Simulation summary

## two-atom system of uncharged Ti and Zr in free space, lowest electronic state found, spin-unrestricted
scalar-relativistic Hartree-Fock results
remark: unlike r2SCAN's
number of unpaired electrons (nα − nβ) at r = 0.3 Å: 4
number of unpaired electrons (nα − nβ) at r = 1.2 Å: 2
number of unpaired electrons (nα − nβ) at r = 1.3 Å: 2
number of unpaired electrons (nα − nβ) at r = 1.4 Å: 2
number of unpaired electrons (nα − nβ) at r = 1.5 Å: 2
number of unpaired electrons (nα − nβ) at r = 1.6 Å: 2

## two-atom system of uncharged Co and Pb in free space, lowest electronic state found, spin-unrestricted
scalar-relativistic MP2 results
remark: less sure, as one determinant describes the pair poorly; unlike r2SCAN's
number of unpaired electrons (nα − nβ) at r = 1.3 Å: 3
number of unpaired electrons (nα − nβ) at r = 2 Å: 3
number of unpaired electrons (nα − nβ) at r = 2.2 Å: 3